Calculated properties

Compound & Space group & System & Theory & Result \\
\hline
Y$_6$Si$_2$PTe$_3$ & #12 & +1% biaxial strain in the (001) plane & PBEsol & density of states within about 0.4 eV of the Fermi level 0.252 states/eV per atom; energy relative to the unstrained cell 1.964 meV/atom; mean in-plane stress, positive in tension 1.226 GPa \\
ordered Sn$_{0.75}$Si$_{0.75}$Ge$_{0.5}$C & #8 & +1.6% biaxial strain in the (001) plane, other dimensions held & r²SCAN & density of states within about 0.4 eV of the Fermi level 0.111 states/eV per atom; energy relative to the unstrained cell 6.438 meV/atom; mean in-plane stress, positive in tension 3.923 GPa \\
Pd$_2$AuGa & #131 & - & r²SCAN & density of states within about 0.4 eV of the Fermi level 0.304 states/eV per atom \\
TaPd$_4$Au$_3$ & #139 & - & MS1 & density of states within about 0.4 eV of the Fermi level 0.454 states/eV per atom \\
Ca3Mo2O7 & I4/mmm & - & TASK & density of states within about 0.4 eV of the Fermi level 0.368 states/eV per atom \\
Ti$_2$Nb$_4$Ni$_9$ & #2 & - & GAM & density of states within about 0.4 eV of the Fermi level 1.031 states/eV per atom \\
Pd$_{12}$InSn$_2$ & #87 & - & PBEsol & density of states within about 0.4 eV of the Fermi level 0.624 states/eV per atom \\
Mn$_3$FeCo$_2$Ni$_6$ & #25 & on the lattice of Mn3FePt2Ni6 & HSE06 & density of states within about 0.4 eV of the Fermi level 0.334 states/eV per atom; spin polarisation near the Fermi level -33.71 %; largest spin moment on one atom 3.937 μB \\
Y6TaO12 & R-3 & - & OFR2 & density of states within about 0.4 eV of the Fermi level 0.556 states/eV per atom \\
WMo2O8 & P-3m1 & - & r2SCAN+SOC & density of states within about 0.4 eV of the Fermi level 0.273 states/eV per atom \\
PuNi$_2$Si$_2$ & #139 & - & HSE06 & density of states within about 0.4 eV of the Fermi level 0.778 states/eV per atom; largest spin moment on one atom 4.618 μB \\
RuIr$_3$O$_8$ & #71 & -3% biaxial strain in the (100) plane & r²SCAN & density of states within about 0.4 eV of the Fermi level 0.436 states/eV per atom; mean in-plane stress, positive in tension -16.33 GPa \\
HfZr2VSe8 & P2/m & - & r2SCAN+rVV10 & density of states within about 0.4 eV of the Fermi level 0.270 states/eV per atom; spin polarisation near the Fermi level 61.38 %; largest spin moment on one atom 1.486 μB \\
Zr$_2$MnS$_4$ & #227 & spins ferromagnetic & SCAN+rVV10 & density of states within about 0.4 eV of the Fermi level 0.479 states/eV per atom; spin polarisation near the Fermi level -17.01 %; largest spin moment on one atom 4.068 μB \\
Fe$_2$Co$_2$Pd$_5$Au$_3$ & #8 & - & HSE06 & density of states within about 0.4 eV of the Fermi level 0.274 states/eV per atom; spin polarisation near the Fermi level -27.48 %; largest spin moment on one atom 3.525 μB \\
ordered ZrSiTe$_{0.5}$Se$_{0.25}$S$_{0.25}$ & #39 & - & r²SCAN & density of states within about 0.4 eV of the Fermi level 0.170 states/eV per atom \\
TiWS2Se2 & P-3m1 & -0.5% biaxial strain in the (0001) plane & r2SCAN+D3(BJ) & density of states within about 0.4 eV of the Fermi level 0.239 states/eV per atom; energy relative to the unstrained cell 0.729 meV/atom; mean in-plane stress, positive in tension -1.195 GPa \\
ZrSeTe & #1 & - & rev-vdW-DF2 & density of states within about 0.4 eV of the Fermi level 0.252 states/eV per atom; energy relative to the P21/m order -2.797 meV/atom \\
MnAg6Pt2 & Immm & spins alternating (110) planes & PBEsol & density of states within about 0.4 eV of the Fermi level 0.334 states/eV per atom; largest spin moment on one atom 4.000 μB; energy relative to the ferromagnetic start 64.65 meV per Mn atom \\
NbW$_2$MoS$_8$ & #156 & -1.2% uniaxial strain along [1-100] & r2SCAN+rVV10 & density of states within about 0.4 eV of the Fermi level 0.194 states/eV per atom; energy relative to the unstrained cell 1.757 meV/atom; uniaxial stress, positive in tension -2.556 GPa \\
MnRh$_2$WO$_8$ & #65 & - & r²SCAN & density of states within about 0.4 eV of the Fermi level 0.364 states/eV per atom; spin polarisation near the Fermi level 40.32 %; largest spin moment on one atom 3.153 μB \\
RuIrNi$_4$Al$_2$C & #123 & +3.6% uniaxial strain along [110] & SCAN & density of states within about 0.4 eV of the Fermi level 0.574 states/eV per atom \\
NbMoCo$_{10}$ & #149 & at 1.5 GPa & r²SCAN & density of states within about 0.4 eV of the Fermi level 1.029 states/eV per atom; spin polarisation near the Fermi level -54.46 %; largest spin moment on one atom 1.635 μB \\
V2Sn3S2Se8 & P3m1 & on the lattice of Ta2Sn3S2Se8 & TASK & density of states within about 0.4 eV of the Fermi level 0.385 states/eV per atom; spin polarisation near the Fermi level 72.53 %; largest spin moment on one atom 1.810 μB \\